Within PET-OMat-S (machine-learned potential), Nb$_{5}$C$_{6}$ (niobium carbide) (P6$_{3}$/mcm, no. 193) is found to have a formation energy from the elements of -0.1 eV per atom.

Within DFT (PBEsol), CdO$_{6}$PbS$_{2}$ (Pm, no. 6) (uniaxial strain ∥ [001]: +3%) is found to have a length of lattice vector a of 4.351 angstrom, a b of 5.215 angstrom, a lattice parameter c of 6.396 angstrom, a volumetric mass density of 5.847 g/cc, a mean distance to the closest neighbouring atom of 1.736 angstrom and a largest Cd–ligand distance in the first coordination shell of 2.482 angstrom.

GeO$_{6}$Si$_{2}$ (C222, no. 21) (uniaxial strain ∥ [001]: -1%) was studied in GLLB-SC (remark: doubtful), where its hole eff. mass (directional harmonic avg.) equals 3.271 m_e.

Within DFT (PBE), Cd5Hg3S7Se (R3m) (+3% uniaxial strain along [0001]) is found to have a ΔE vs. the undeformed cell of 4.754 meV atom⁻¹ and a uniaxial stress (tension positive) of 1.936 GPa.